GGA-PBEsol gives AgRb₂PO₄ (space group P2₁/m) a length of lattice vector a of 5.753 Å, a unit cell dimension b of 5.800 Å, a c of 7.837 Å, a mass density of 4.749 g/cm³, an average nearest-neighbour interatomic distance of 1.966 Å and an angle between the a and c axes of the conventional cell of 92.10 °.